Simulation summary

We ran DD-PBE0 on r2SCAN geometries on an additional tin atom in the amorphous TiO2 matrix (charge +4, mean over cells) (remark: not checked against measurements; a learned potential made the glass; a lower path may be missing) and found that its migration barrier over 10 Å from the lowest-energy site is 3.00 eV.
When one additional Ge atom in an amorphous SiOₓ network with x = 1.5 (charge 0, mean over cells) is calculated with DFT (r2SCAN) (remark: not checked against measurements; the glass is a bond-switching model; an electronic state is unsure), the migration barrier over 10 Å from the lowest-energy site is 2.44 eV.
When an additional gold atom in the amorphous La2O3 matrix (charge +1, mean over cells) is calculated with PBEsol on r2SCAN geometries (remark: not checked against measurements; a learned potential made the glass), the migration barrier over 10 Å from the lowest-energy site is 2.58 eV.
We ran PBEsol on r2SCAN geometries on an additional molybdenum atom in the amorphous Al3O3N matrix (charge +2, mean over cells) (remark: not checked against measurements; a learned potential made the glass; a lower path may be missing) and found that its migration barrier over 10 Å from the lowest-energy site is 3.39 eV.